Relaxed structures from a DFT study of CH3C(C)O adsorbed on Pt(111)

They can include metastable forms and reference structures, such as a clean host or a free molecule. Learned potentials proposed many of the starting structures, and made any amorphous part.

A slab (C3H3OPt76), relaxed in rev-vdW-DF2 with the first 38 atoms held:
83
Lattice="12.1874 0 0 -6.0937 10.5546 0 0 0 25" pbc="T T F"
Pt 0 0 6
Pt 4.811 0.555 6
Pt 9.622 1.111 6
Pt 2.245 1.667 6
Pt 7.056 2.222 6
Pt -0.321 2.777 6
Pt 4.49 3.333 6
Pt 9.301 3.889 6
Pt 1.924 4.444 6
Pt 6.735 5 6
Pt -0.641 5.555 6
Pt 4.169 6.111 6
Pt -3.207 6.666 6
Pt 1.604 7.222 6
Pt 6.414 7.777 6
Pt -0.962 8.333 6
Pt 3.849 8.888 6
Pt -3.528 9.444 6
Pt 1.283 9.999 6
Pt 3.207 0.37 8.283
Pt 8.018 0.926 8.283
Pt 0.641 1.481 8.283
Pt 5.452 2.037 8.283
Pt 10.263 2.592 8.283
Pt 2.886 3.148 8.283
Pt 7.697 3.703 8.283
Pt 0.321 4.259 8.283
Pt 5.132 4.814 8.283
Pt -2.245 5.37 8.283
Pt 2.566 5.925 8.283
Pt 7.377 6.481 8.283
Pt 0 7.036 8.283
Pt 4.811 7.592 8.283
Pt -2.566 8.147 8.283
Pt 2.245 8.703 8.283
Pt -5.132 9.258 8.283
Pt -0.321 9.814 8.283
Pt 4.49 10.369 8.283
Pt 1.61 0.196 10.536
Pt 6.423 0.724 10.539
Pt 11.237 1.308 10.54
Pt 3.857 1.847 10.538
Pt 8.661 2.406 10.534
Pt 6.093 3.515 10.538
Pt -1.279 4.077 10.539
Pt 8.327 5.185 10.539
Pt -1.603 6.847 10.539
Pt -4.179 7.959 10.534
Pt 5.453 9.076 10.538
Pt -1.913 9.617 10.535
Pt 2.891 10.179 10.539
Pt 1.302 2.99 10.565
Pt 3.527 4.632 10.574
Pt 0.973 5.737 10.573
Pt 5.746 6.292 10.568
Pt 3.208 7.397 10.573
Pt 0.661 8.489 10.569
Pt 0.017 0.017 12.83
Pt 4.82 0.548 12.834
Pt 9.629 1.134 12.83
Pt 2.258 1.673 12.832
Pt 7.073 2.224 12.831
Pt -0.309 2.792 12.836
Pt 4.532 3.291 12.833
Pt 9.3 3.89 12.827
Pt 6.747 5 12.841
Pt -0.688 5.559 12.832
Pt -3.213 6.681 12.832
Pt 6.426 7.789 12.836
Pt -0.969 8.343 12.84
Pt 3.878 8.944 12.83
Pt -3.522 9.45 12.821
Pt 1.292 10.013 12.84
Pt 1.916 4.41 12.97
Pt 4.237 6.12 12.962
Pt 1.569 7.279 12.958
C 2.58 5.955 14.066
C 2.532 5.993 15.578
H 3.083 8.06 15.804
H 4.381 6.902 16.132
O 1.886 5.138 16.157
C 3.302 7.084 16.266
H 3.057 7.095 17.335

A slab (C3H3OPt76), relaxed in rev-vdW-DF2 with the first 38 atoms held:
83
Lattice="12.1874 0 0 -6.0937 10.5546 0 0 0 25" pbc="T T F"
Pt 0 0 6
Pt 4.811 0.555 6
Pt 9.622 1.111 6
Pt 2.245 1.667 6
Pt 7.056 2.222 6
Pt -0.321 2.777 6
Pt 4.49 3.333 6
Pt 9.301 3.889 6
Pt 1.924 4.444 6
Pt 6.735 5 6
Pt -0.641 5.555 6
Pt 4.169 6.111 6
Pt -3.207 6.666 6
Pt 1.604 7.222 6
Pt 6.414 7.777 6
Pt -0.962 8.333 6
Pt 3.849 8.888 6
Pt -3.528 9.444 6
Pt 1.283 9.999 6
Pt 3.207 0.37 8.283
Pt 8.018 0.926 8.283
Pt 0.641 1.481 8.283
Pt 5.452 2.037 8.283
Pt 10.263 2.592 8.283
Pt 2.886 3.148 8.283
Pt 7.697 3.703 8.283
Pt 0.321 4.259 8.283
Pt 5.132 4.814 8.283
Pt -2.245 5.37 8.283
Pt 2.566 5.925 8.283
Pt 7.377 6.481 8.283
Pt 0 7.036 8.283
Pt 4.811 7.592 8.283
Pt -2.566 8.147 8.283
Pt 2.245 8.703 8.283
Pt -5.132 9.258 8.283
Pt -0.321 9.814 8.283
Pt 4.49 10.369 8.283
Pt 1.615 0.197 10.54
Pt 6.422 0.737 10.538
Pt 11.227 1.295 10.534
Pt 8.658 2.404 10.538
Pt 1.287 2.966 10.539
Pt -1.295 4.074 10.539
Pt 0.962 5.736 10.539
Pt -1.614 6.848 10.534
Pt -4.169 7.965 10.538
Pt 0.652 8.507 10.535
Pt 5.457 9.068 10.539
Pt -1.918 9.64 10.536
Pt 2.895 10.168 10.539
Pt 3.868 1.88 10.566
Pt 6.093 3.521 10.575
Pt 3.538 4.626 10.573
Pt 8.311 5.181 10.568
Pt 5.773 6.286 10.573
Pt 3.226 7.378 10.568
Pt 0.007 0.023 12.83
Pt 4.824 0.562 12.833
Pt 9.638 1.113 12.831
Pt 2.256 1.681 12.836
Pt 7.097 2.18 12.833
Pt -0.321 2.779 12.827
Pt 9.313 3.889 12.841
Pt 1.877 4.448 12.832
Pt -0.648 5.57 12.832
Pt -3.195 6.678 12.836
Pt 1.597 7.232 12.84
Pt 6.443 7.833 12.829
Pt -0.957 8.339 12.821
Pt 3.857 8.902 12.84
Pt -3.511 9.461 12.83
Pt 1.292 9.992 12.834
Pt 4.482 3.299 12.972
Pt 6.803 5.009 12.961
Pt 4.133 6.167 12.957
C 5.146 4.846 14.066
C 5.109 4.884 15.578
H 5.535 6.978 15.809
H 6.91 5.904 16.097
O 4.512 3.998 16.163
C 5.826 6.016 16.258
H 5.606 6.003 17.332

A slab (C3H3OPt76), relaxed in rev-vdW-DF2 with the first 38 atoms held:
83
Lattice="12.1874 0 0 -6.0937 10.5546 0 0 0 25" pbc="T T F"
Pt 0 0 6
Pt 4.811 0.555 6
Pt 9.622 1.111 6
Pt 2.245 1.667 6
Pt 7.056 2.222 6
Pt -0.321 2.777 6
Pt 4.49 3.333 6
Pt 9.301 3.889 6
Pt 1.924 4.444 6
Pt 6.735 5 6
Pt -0.641 5.555 6
Pt 4.169 6.111 6
Pt -3.207 6.666 6
Pt 1.604 7.222 6
Pt 6.414 7.777 6
Pt -0.962 8.333 6
Pt 3.849 8.888 6
Pt -3.528 9.444 6
Pt 1.283 9.999 6
Pt 3.207 0.37 8.283
Pt 8.018 0.926 8.283
Pt 0.641 1.481 8.283
Pt 5.452 2.037 8.283
Pt 10.263 2.592 8.283
Pt 2.886 3.148 8.283
Pt 7.697 3.703 8.283
Pt 0.321 4.259 8.283
Pt 5.132 4.814 8.283
Pt -2.245 5.37 8.283
Pt 2.566 5.925 8.283
Pt 7.377 6.481 8.283
Pt 0 7.036 8.283
Pt 4.811 7.592 8.283
Pt -2.566 8.147 8.283
Pt 2.245 8.703 8.283
Pt -5.132 9.258 8.283
Pt -0.321 9.814 8.283
Pt 4.49 10.369 8.283
Pt 1.615 0.197 10.54
Pt 6.422 0.737 10.538
Pt 11.226 1.294 10.534
Pt 8.659 2.404 10.538
Pt 1.287 2.966 10.539
Pt -1.295 4.074 10.539
Pt 0.963 5.736 10.539
Pt -1.614 6.848 10.534
Pt -4.169 7.965 10.538
Pt 0.652 8.506 10.535
Pt 5.457 9.068 10.539
Pt -1.918 9.639 10.536
Pt 2.895 10.168 10.539
Pt 3.868 1.879 10.565
Pt 6.093 3.521 10.575
Pt 3.539 4.626 10.573
Pt 8.311 5.181 10.568
Pt 5.773 6.286 10.573
Pt 3.227 7.378 10.568
Pt 0.007 0.022 12.83
Pt 4.824 0.561 12.832
Pt 9.639 1.113 12.831
Pt 2.256 1.681 12.836
Pt 7.097 2.179 12.833
Pt -0.321 2.778 12.827
Pt 9.312 3.888 12.841
Pt 1.877 4.448 12.832
Pt -0.648 5.569 12.832
Pt -3.195 6.678 12.836
Pt 1.597 7.232 12.841
Pt 6.443 7.833 12.829
Pt -0.957 8.339 12.821
Pt 3.857 8.901 12.84
Pt -3.511 9.461 12.83
Pt 1.292 9.991 12.834
Pt 4.482 3.299 12.971
Pt 6.803 5.009 12.962
Pt 4.134 6.167 12.958
C 5.146 4.844 14.066
C 5.105 4.877 15.578
H 5.557 6.965 15.819
H 6.917 5.871 16.113
O 4.497 3.995 16.158
C 5.832 5.997 16.266
H 5.604 5.985 17.338

A slab (C3H3OPt76), relaxed in rev-vdW-DF2 with the first 38 atoms held:
83
Lattice="12.1874 0 0 -6.0937 10.5546 0 0 0 25" pbc="T T F"
Pt 0 0 6
Pt 4.811 0.555 6
Pt 9.622 1.111 6
Pt 2.245 1.667 6
Pt 7.056 2.222 6
Pt -0.321 2.777 6
Pt 4.49 3.333 6
Pt 9.301 3.889 6
Pt 1.924 4.444 6
Pt 6.735 5 6
Pt -0.641 5.555 6
Pt 4.169 6.111 6
Pt -3.207 6.666 6
Pt 1.604 7.222 6
Pt 6.414 7.777 6
Pt -0.962 8.333 6
Pt 3.849 8.888 6
Pt -3.528 9.444 6
Pt 1.283 9.999 6
Pt 3.207 0.37 8.283
Pt 8.018 0.926 8.283
Pt 0.641 1.481 8.283
Pt 5.452 2.037 8.283
Pt 10.263 2.592 8.283
Pt 2.886 3.148 8.283
Pt 7.697 3.703 8.283
Pt 0.321 4.259 8.283
Pt 5.132 4.814 8.283
Pt -2.245 5.37 8.283
Pt 2.566 5.925 8.283
Pt 7.377 6.481 8.283
Pt 0 7.036 8.283
Pt 4.811 7.592 8.283
Pt -2.566 8.147 8.283
Pt 2.245 8.703 8.283
Pt -5.132 9.258 8.283
Pt -0.321 9.814 8.283
Pt 4.49 10.369 8.283
Pt 1.607 0.189 10.539
Pt 6.417 0.738 10.539
Pt 11.228 1.299 10.532
Pt 3.847 1.854 10.541
Pt 8.663 2.412 10.541
Pt 6.088 3.52 10.54
Pt 8.342 5.185 10.541
Pt 5.772 6.295 10.532
Pt -4.161 7.96 10.538
Pt 5.451 9.072 10.539
Pt -1.92 9.625 10.531
Pt 2.886 10.183 10.543
Pt 1.288 2.977 10.563
Pt -1.275 4.083 10.562
Pt 3.514 4.63 10.564
Pt 0.964 5.739 10.564
Pt -1.591 6.837 10.566
Pt 3.197 7.405 10.561
Pt 0.65 8.506 10.564
Pt 0.013 0.002 12.829
Pt 4.811 0.579 12.833
Pt 9.618 1.119 12.83
Pt 2.25 1.672 12.841
Pt 7.057 2.237 12.829
Pt -0.336 2.741 12.827
Pt 4.501 3.343 12.843
Pt 9.295 3.896 12.844
Pt 6.749 5.007 12.834
Pt 4.225 6.125 12.827
Pt -3.211 6.683 12.844
Pt 6.425 7.797 12.831
Pt -0.989 8.387 12.831
Pt 3.862 8.905 12.84
Pt -3.53 9.454 12.835
Pt 1.281 10.028 12.842
Pt 1.628 7.285 12.944
Pt 1.952 4.426 12.958
Pt -0.684 5.559 12.953
C 0.962 5.77 14.066
C 1 5.821 15.581
H 0.025 7.723 15.809
H -1.005 6.318 16.116
O 1.818 5.131 16.16
C 0.01 6.721 16.264
H 0.237 6.777 17.335

A slab (C3H3OPt76), relaxed in rev-vdW-DF2 with the first 38 atoms held:
83
Lattice="12.1874 0 0 -6.0937 10.5546 0 0 0 25" pbc="T T F"
Pt 0 0 6
Pt 4.811 0.555 6
Pt 9.622 1.111 6
Pt 2.245 1.667 6
Pt 7.056 2.222 6
Pt -0.321 2.777 6
Pt 4.49 3.333 6
Pt 9.301 3.889 6
Pt 1.924 4.444 6
Pt 6.735 5 6
Pt -0.641 5.555 6
Pt 4.169 6.111 6
Pt -3.207 6.666 6
Pt 1.604 7.222 6
Pt 6.414 7.777 6
Pt -0.962 8.333 6
Pt 3.849 8.888 6
Pt -3.528 9.444 6
Pt 1.283 9.999 6
Pt 3.207 0.37 8.283
Pt 8.018 0.926 8.283
Pt 0.641 1.481 8.283
Pt 5.452 2.037 8.283
Pt 10.263 2.592 8.283
Pt 2.886 3.148 8.283
Pt 7.697 3.703 8.283
Pt 0.321 4.259 8.283
Pt 5.132 4.814 8.283
Pt -2.245 5.37 8.283
Pt 2.566 5.925 8.283
Pt 7.377 6.481 8.283
Pt 0 7.036 8.283
Pt 4.811 7.592 8.283
Pt -2.566 8.147 8.283
Pt 2.245 8.703 8.283
Pt -5.132 9.258 8.283
Pt -0.321 9.814 8.283
Pt 4.49 10.369 8.283
Pt 6.403 0.738 10.538
Pt 8.66 2.4 10.538
Pt 6.084 3.512 10.534
Pt 3.529 4.63 10.539
Pt 8.351 5.17 10.535
Pt 0.968 5.732 10.539
Pt 5.78 6.303 10.536
Pt -1.594 6.832 10.54
Pt 3.219 7.415 10.54
Pt -4.162 7.956 10.539
Pt 0.642 8.513 10.534
Pt -1.926 9.623 10.537
Pt 2.891 10.184 10.539
Pt 1.603 0.188 10.574
Pt 11.235 1.294 10.572
Pt 3.821 1.845 10.568
Pt 1.282 2.953 10.573
Pt -1.263 4.042 10.565
Pt 5.471 9.098 10.569
Pt 4.819 0.551 12.839
Pt 9.574 1.108 12.831
Pt 7.052 2.23 12.83
Pt 4.507 3.34 12.839
Pt 9.305 3.887 12.837
Pt 1.956 4.497 12.832
Pt 6.747 4.999 12.821
Pt -0.63 5.555 12.838
Pt 4.189 6.119 12.83
Pt -3.195 6.65 12.834
Pt 1.608 7.236 12.829
Pt 6.429 7.769 12.835
Pt -0.946 8.328 12.832
Pt 3.853 8.889 12.84
Pt -3.489 9.398 12.831
Pt 1.279 9.994 12.828
Pt 2.312 1.681 12.962
Pt -0.341 2.816 12.968
Pt 6.075 10.5 12.96
C 0.66 1.47 14.066
C 0.633 1.427 15.579
H -4.562 10.043 15.815
H 2.621 0.852 16.102
O -0.154 2.151 16.162
C 1.591 0.493 16.262
H 1.372 0.455 17.335
